monoclinic Au5AlSn (C2/c, no. 15) / r2SCAN / plasma frequency: 5.54 eV / rms Fermi velocity: 8.51 ×10⁵ m/s / resistivity times mean free path: 14.5 ×10⁻¹⁶ Ω m² / lowest plasma frequency: 5.04 eV / highest plasma frequency: 5.94 eV / resistivity times mean free path along best axis: 12.8 ×10⁻¹⁶ Ω m²
monoclinic La8IrPt2C (P2/m, no. 10) / r2SCAN / plasma frequency: 1.85 eV / rms Fermi velocity: 2.11 ×10⁵ m/s / resistivity times mean free path: 32.8 ×10⁻¹⁶ Ω m² / lowest plasma frequency: 1.50 eV / highest plasma frequency: 2.09 eV / resistivity times mean free path along best axis: 28.2 ×10⁻¹⁶ Ω m²
hexagonal Sc5Sn4 (P6_3/mcm, no. 193) / r2SCAN / plasma frequency: 1.80 eV / rms Fermi velocity: 2.09 ×10⁵ m/s / resistivity times mean free path: 35.3 ×10⁻¹⁶ Ω m² / lowest plasma frequency: 1.44 eV / highest plasma frequency: 2.35 eV / resistivity times mean free path along best axis: 20.9 ×10⁻¹⁶ Ω m²
tetragonal La4CoSb2 (I4/mmm, no. 139) / r2SCAN+rVV10 / plasma frequency: 2.52 eV / rms Fermi velocity: 3.26 ×10⁵ m/s / resistivity times mean free path: 28.7 ×10⁻¹⁶ Ω m² / lowest plasma frequency: 2.49 eV / highest plasma frequency: 2.57 eV / resistivity times mean free path along best axis: 24.6 ×10⁻¹⁶ Ω m²
hexagonal La2Mn3Cu9As7 (P-6, no. 174) / r2SCAN / plasma frequency: 1.02 eV / rms Fermi velocity: 3.17 ×10⁵ m/s / resistivity times mean free path: 158 ×10⁻¹⁶ Ω m² / lowest plasma frequency: 0.75 eV / highest plasma frequency: 1.41 eV / resistivity times mean free path along best axis: 83.9 ×10⁻¹⁶ Ω m²
orthorhombic LaPdGa2Ge (Imm2, no. 44) / r2SCAN / plasma frequency: 3.80 eV / rms Fermi velocity: 6.69 ×10⁵ m/s / resistivity times mean free path: 23.9 ×10⁻¹⁶ Ω m² / lowest plasma frequency: 2.93 eV / highest plasma frequency: 4.25 eV / resistivity times mean free path along best axis: 19.1 ×10⁻¹⁶ Ω m²
rhombohedral SrScZn17 (R3m, no. 160) / r2SCAN / plasma frequency: 3.91 eV / rms Fermi velocity: 6.03 ×10⁵ m/s / resistivity times mean free path: 20.9 ×10⁻¹⁶ Ω m² / lowest plasma frequency: 3.64 eV / highest plasma frequency: 4.05 eV / resistivity times mean free path along best axis: 19.5 ×10⁻¹⁶ Ω m²
Zr2TiC3 (P-3m1) / r2SCAN / plasma frequency: 3.41 eV / rms Fermi velocity: 6.30 ×10⁵ m/s / resistivity times mean free path: 28.5 ×10⁻¹⁶ Ω m² / lowest plasma frequency: 3.37 eV / highest plasma frequency: 3.47 eV / resistivity times mean free path along best axis: 26.7 ×10⁻¹⁶ Ω m²
Ta4Mo3 (I4/mmm) / r2SCAN / plasma frequency: 6.93 eV / rms Fermi velocity: 5.95 ×10⁵ m/s / resistivity times mean free path: 6.98 ×10⁻¹⁶ Ω m² / lowest plasma frequency: 5.98 eV / highest plasma frequency: 7.36 eV / resistivity times mean free path along best axis: 6.11 ×10⁻¹⁶ Ω m²
cubic CsNa2Si17 (Fd-3m, no. 227) / r2SCAN / plasma frequency: 2.16 eV / rms Fermi velocity: 3.55 ×10⁵ m/s / resistivity times mean free path: 40.1 ×10⁻¹⁶ Ω m²
orthorhombic Zr3RhAl3 (Cmcm, no. 63) / r2SCAN / plasma frequency: 3.64 eV / rms Fermi velocity: 3.71 ×10⁵ m/s / resistivity times mean free path: 15.7 ×10⁻¹⁶ Ω m² / lowest plasma frequency: 2.33 eV / highest plasma frequency: 5.27 eV / resistivity times mean free path along best axis: 7.87 ×10⁻¹⁶ Ω m²
cubic TbCu2In (Fm-3m, no. 225) / r2SCAN / plasma frequency: 5.01 eV / rms Fermi velocity: 7.29 ×10⁵ m/s / resistivity times mean free path: 14.9 ×10⁻¹⁶ Ω m²